Computed values

Calculations on CdInAsS (No. 156) with HSE06 yield a theoretical energy band gap of 1.01 eV.
With HSE06, we obtain for LiInTeS (No. 24) a theoretical energy band gap of 2.48 eV.
Calculations on delafossite TmAgO2 with HSE06 (remark: 4f levels left out) yield a theoretical energy band gap of 3.65 eV.
With r²SCAN+rVV10, we obtain for Ti2ReHg (No. 225) a theoretical energy band gap of 0.00 eV.
With HSE06, we obtain for Cd4TeS3 (No. 31) a theoretical energy band gap of 1.93 eV.
With HSE06, we obtain for double perovskite Sr2GdRuO6 a theoretical energy band gap of 2.36 eV.
With DD-r²SCANH with spin-orbit coupling, we obtain for La2GaN3 (No. 15) a theoretical energy band gap of 2.84 eV.
Calculations on CsLuZnTe3 (No. 63) with HSE06 yield a theoretical energy band gap of 2.08 eV.